Calculations on rhombohedral Os$_{7}$Si$_{8}$ (space group R3, no. 146) with r2SCAN meta-GGA yield an E$_{f}$ of -0.35 eV/atom. With r2SCAN meta-GGA, we obtain for Be4WN4 (space group P3m1) a theoretical band-gap energy of 0.68 eV.